First-principles data

compound  symmetry  system  method  result  experiment
Rb3K2CuSb2  R-3m, No. 166  Ra atom occupying a Rb lattice site (next to 3 Cu, 4 K, 4 Rb and 3 Sb), 1 in 12  r2SCAN  lattice constant a 6.078 Å; lattice constant c 28.63 Å; mean distance from the doped site to its 14 nearest neighbours 3.961 Å; change in volume per atom 1.075 %  -
MnCo2Al  Fm-3m, No. 225  -  PBEsol  lattice constant a 5.625 Å  a = 5.756 Å (bulk)
D03 Fe3Si  -  Au atom occupying a Si lattice site, 1 in 8  r2SCAN  lattice constant a 5.678 Å; mean distance from the doped site to its 8 nearest neighbours 2.549 Å; change in volume per atom 3.033 %  -
Ni3ZnO7  R-3, No. 148  N atom occupying an O lattice site (next to 3 Ni), 1 in 28  HSE06  lattice constant a 7.356 Å; lattice constant c 14.26 Å; mean distance from the doped site to its 3 nearest neighbours 1.822 Å; change in volume per atom 0.241 %  -